Simulation summary

r2SCAN+rVV10 with HSE06 band edges predicts that face-centered cubic Pt (111)/orthorhombic Sr3P4 (010) (remark: this method failed a lab check: a barrier's change between two metals on one substrate) has an electron barrier of 0.624 eV and a hole barrier of 0.877 eV.